Calculations on a surface Ru atom (bonded to H and 9 Ru, and to Si of the adsorbate; 0.1 Å above the adsorbate-free surface's top heavy atom; one of 2 alike) beside reacted SiH2(NEt2)2 (split into C8H20N2Si (on Ru) and 2 × H (on Ru)) on adsorbate-free Ru(0001) (at a coverage of 0.63/nm²) with PBEsol ΔSCF on r2SCAN+rVV10 geometries (remark: its lab check passed, but had no case like this; other products may be lower) yield a core-level Ru 3d5/2 binding energy (from the Fermi level, calibrated to one measured line) of 279.61 eV and a core-level Ru 3d5/2 binding-energy shift (relative to the substrate's own line) of -0.39 eV.